Computed values

compound & symmetry & case & functional & volume [Å³/atom] \\
\hline
TiNb₃Al₂C₂ & P-3m1, #164 & (0001) plane strained biaxially by +2% & PBE & 14.8 \\